Calculated properties

| Compound | Symmetry | System | Theory | Remark | Result |
|---|---|---|---|---|---|
| amorphous AlOF | - | ligand transfer F* + Zn(C2H5)2 → C2H5* + ZnF(C2H5), which hands C2H5 to a top Al atom (originally bonded to 4 F and 2 O), 1.39 nm² cell | r2SCAN+rVV10 | one site of one small amorphous model; the starting site has a lower form | Bader charge of the reacting F atom at the transition state -0.90 e; Bader charge of the reacting Zn atom at the transition state 1.08 e; Bader charge of the reacting C atom at the transition state -0.72 e |
| periodically repeated stack of (100)-oriented TiO$_2$ and GeO$_2$ layers on a common anatase lattice | - | 2 and 1 cation planes in turn, stress-free, space group Imma | r2SCAN+rVV10 | not checked against measurements | effective coordination number of Ge 6; largest displacement of Ge from its ideal site 0.03 Å; largest displacement of O from its ideal site 0.13 Å |
| molybdenum carbide (MoC) | P$\bar{6}$m2 | Pt diffusing by the vacancy mechanism, on C's site, paired with a vacancy of C, rich limits set by the pure elements or spontaneous vacancies, ignoring other compounds | PBEsol on r2SCAN geometries | the same calculation in r2SCAN missed its lab check; an upper bound; diffusion in real samples may be far faster | activation energy of diffusion with equilibrium vacancies (Mo-rich) 3.79 eV; activation energy of diffusion with equilibrium vacancies (C-rich) 4.24 eV |
| amorphous In-Ga oxide (In:Ga = 1:5) | - | In atom (bonded to 6 O; 2.95 Å from the defect) at interstitial H (charge +1; as a hydroxyl; nearest metals Ga at 2.3 Å, Ga at 2.5 Å, Ga at 2.7 Å, In at 2.9 Å and In at 3.1 Å) | r²SCAN | such values missed their lab check, which had only other elements; a learned potential made the glass | quadrupole coupling C_Q of ¹¹⁵In -134 MHz; field-gradient asymmetry η 0.12 |
| TiO$_2$:Be (anatase, 1 Be_Ti and 1 Be_int in 16 formula units) | - | lowest arrangement found, stress-free, space group P1, the ideal anatase cell's axes a ≤ b | LDA | the same calculation in r2SCAN+rVV10 missed its lab check; the cell is polar, so this may be a frozen ferroelectric's response | soft-mode share of the ionic permittivity along c 0.19 |
| amorphous In-Ga-Zn-O (In:Ga:Zn = 4:2:3) | - | Ga atom (bonded to 4 O; 3.97 Å from the defect) at an O vacancy (charge +2; the missing O was bonded to 4 In; nearest metals In at 2.3 Å, In at 2.5 Å, In at 2.6 Å, Zn at 3.2 Å and In at 3.4 Å) | r²SCAN | such values missed their lab check; a learned potential made the glass | quadrupole coupling C_Q of ⁷¹Ga -15.9 MHz; field-gradient asymmetry η 0.62 |
| Au(111) + 1.1 O/nm² (adsorbed on the bare surface) | - | removal of one surface atom as AuO(g), 0.87 nm² cell | RPBE//r2SCAN+rVV10 | not checked against measurements; an upper bound | removal energy (at the easiest site found, with any ligands taken from the surface) 3.03 eV |
| amorphous InGaZnO4 with 6.9 OH per nm² | - | reaction O-H* + O-GaMe2* → (O)2GaMe* + CH4 (later ligand exchange; following O-H* + GaMe3 → O-GaMe2* + CH4; the grafted Ga is bonded to two O of the surface), 1.16 nm² cell | HSE06-D3(BJ)//r2SCAN+rVV10 | r2SCAN+rVV10 missed its lab check on barriers; one patch of a glass that a learned potential made; other bonds change too; the ligand first passes to the surface, so it's no direct exchange | activation barrier (largest rise from a minimum to a saddle) 1.46 eV; reverse barrier (largest rise from a minimum to a saddle) 1.04 eV |
| a rearranged form of bare monoclinic ZrO2(001), after adsorbing 8.4 HF per nm² | - | 1.07 nm² cell | r2SCAN+rVV10 | a rebuilt layer, which a real surface needn't reach; from a provisional projection | mean ICOHP of the intact back bonds to Zr before the modification (surface O bonded to 1 H of the added atoms) -6.65 eV; mean ICOHP of the intact back bonds to Zr after the modification (surface O bonded to 1 H of the added atoms) -4.42 eV |
| amorphous Y$_2$O$_3$ with one added Ir atom | - | charge +1, mean over cells | DD-PBE0 on r2SCAN geometries | not checked against measurements; a learned potential made the glass; a lower path may be missing | barrier to migrate 10 Å from its lowest site 4.02 eV |
| gaseous SiMe3(OAc) | - | name: (acetato)trimethylsilane | G0W0@ωB97X-D3(BJ)//ωB97X-D3(BJ) | - | binding energy of occupied level 13 (counted from the highest, with levels of like energy grouped) 16.1 eV; binding energy of occupied level 14 (counted from the highest, with levels of like energy grouped) 16.3 eV; binding energy of occupied level 15 (counted from the highest, with levels of like energy grouped) 16.7 eV; binding energy of occupied level 16 (counted from the highest, with levels of like energy grouped) 19.7 eV |
| tetragonal SrTiO3 | I4/mcm | Zn on Ti's site, net spin 1 μB at charge -1 and 0 μB at charge -2 | DD-r2SCAN | one charge is never the lowest (negative U); depends on the cell's size; may include a distortion of the host itself; from an extrapolated curve; such values missed their lab check | relaxation energy (charge -1, from the geometry of charge -2) 1.15 eV; Huang Rhys factor (charge -1, from the geometry of charge -2) 37 |
| the gas-phase ligand exchange Al(CH3)2Cl + Si(CH3)3(N(CH3)2) → Al(N(CH3)2)(CH3)2 + SiCl(CH3)3 | - | - | r2SCAN-D4//ωB97X-D3(BJ) | not checked against measurements | reaction enthalpy at 298 K 15.8 kJ/mol |
| gaseous ZnEt(OH) | - | name: ethyl(hydroxo)zinc | G0W0@ωB97X-D3(BJ)//ωB97X-D3(BJ) | not checked against measurements | binding energy of occupied level 2 (counted from the highest, with levels of like energy grouped) 10.7 eV; binding energy of occupied level 3 (counted from the highest, with levels of like energy grouped) 11.6 eV; binding energy of occupied level 4 (counted from the highest, with levels of like energy grouped) 12.6 eV; binding energy of occupied level 5 (counted from the highest, with levels of like energy grouped) 13.0 eV; binding energy of occupied level 6 (counted from the highest, with levels of like energy grouped) 14.6 eV; binding energy of occupied level 7 (counted from the highest, with levels of like energy grouped) 14.8 eV |
| Ni2Al3 | P-3m1 | Nb on Al's site, the lowest of the inequivalent sites | RPBE on r2SCAN geometries | not checked against measurements | solution energy (against bulk Nb and bulk Al) 1.57 eV |
| clean GaN(10-10) | - | reaction NH2N(CH3)2(g) → NH2* + N(CH3)2* (dissociative adsorption; NH2 goes to the N atom and N(CH3)2 to the Ga atom) at two top atoms that face each other across a trough (bare Ga and bare N), 1.32 nm² cell | ωB97M-V//r2SCAN+rVV10 | r2SCAN+rVV10 missed its lab check on barriers | activation barrier (from the adsorbed state) 3.15 eV; transition-state energy (relative to the separated reactants) 0.81 eV; reverse barrier 2.47 eV |